Simulation summary

HfPdIn [P-62m] by PET-OMAD-S (machine-learned potential) => elastic constant C44 80.52 GPa, Poisson's ratio (Hill average) 0.343, longitudinal speed of sound in a polycrystal 4.033 km/s, transverse speed of sound in a polycrystal 1.971 km/s, elastic Debye temperature 248.7 K
NaLaSe2 [R-3m], neutral Se vacancy, 52-atom cell, from the pure elements by MACE-MPA-0 (machine-learned potential) => formation energy 3.97 eV
ZrS2I2, Cl replacing I in a sheet, 1/12 substitution by DFT (PBEsol) => electron affinity 4.61 eV
Pb7SnSe8 [P-1], neutral Pb vacancy defect (site 2 of 4), 32-atom supercell, referenced to the pure elements by hybrid DFT (HSE06) => formation energy 1.53 eV
CsScUSe5 [Cmcm], neutral Sc self-interstitial, 32-atom simulation cell by DFT (PBEsol) => largest shift of a host atom 0.288 Å
ZnHfO3 [Pnma] by MACE-MPA-0 (machine-learned potential) => formation energy -2.75 eV per atom
nickel disilicide [Fm-3m], Na replacing Ni, 1/8 substitution by rMS-RPBEl => density of states within about 0.4 eV of the Fermi level 0.269 states/eV per atom
corundum-type V2O3 [R-3c], (10-11) surface, 7.9 Å film by vdW-DF-cx (remark: doubtful) => work function 4.24 eV; vs expt.: V2O3 (R-3c): work function = 4.9 eV (average for clean surface)